hcp scandium by r2SCAN+D3 => spin moment of Sc 0.45 μB